Calculated properties

Within DFT-PBE, ReSSe (space group Imm2) is found to have a DOS within ~0.4 eV of EF of 0.549 states/eV per atom, a spin polarisation of the electronic states near the Fermi level of 15.24 % and a largest single-site spin moment (m_max) of 0.520 μ_B. Within PW91, InGa2Bi3 (space group P3m1) is found to have a DOS within ~0.2 eV of EF of 0.120 states/eV per atom. Within DFT-PBEsol, Pt4P7Sb (space group R3) is found to have an E_f of -0.67 eV atom⁻¹. indium gallium aluminum phosphide (In2GaAl2P5) (space group Cm) was studied in DFT-PBE, where its calculated band-gap energy equals 1.48 eV. Cd2SeTe (space group R-3m) was studied in DFT (LDA) (remark: doubtful: it includes the strain energy of another functional's geometry), where its E_f equals -0.33 eV atom⁻¹. hafnium zirconate (space group I4_1/a) was studied in SevenNet-0+D3(BJ) (machine-learned potential), where its frequency of the lowest Γ-point optical mode (negative values denote imaginary frequencies) equals 39.02 cm^-1. the Ta-Nb-Mo-Al compound TaNbMo2Al12 (space group Pmmm) (-1.2% uniaxial strain along [100]) was studied in DFT-r2SCAN, where its longest Mo–X distance (X = first-shell neighbor) equals 2.889 Å and its average lateral strain equals 0.406 %. Within revTPSS, the Pt-Cu-Al compound PtCuAl4 (space group P4/mmm) (remark: doubtful: it includes the strain energy of another functional's geometry) is found to have an E_f of -0.27 eV atom⁻¹.